When monoclinic InGa4P5 (010) (space group No. 8) (3.9 Å film) is calculated with HSE06@PBE, the electron affinity is 3.43 eV.
When orthorhombic gold(III) oxide (010) (space group No. 43) (6.4 Å film) is calculated with DFT-PBE, the calculated smallest direct gap is 0.228 eV.
We ran SevenNet-l3i5 (machine-learned potential) on orthorhombic Si3C2Ge (space group No. 44) (remark: without LO-TO splitting) and found that its top optical phonon is 654 cm-1.
We ran DFT (r2SCAN) on Hg replacing Ga in orthorhombic InGaP2 (space group No. 31) (1 in 8) and found that its lattice constant a is 4.025 Å, its lattice constant b is 8.074 Å, its lattice constant c is 5.696 Å, its mean distance from the doped site to its 4 nearest neighbours is 2.527 Å and its change in volume per atom is 1.205 %.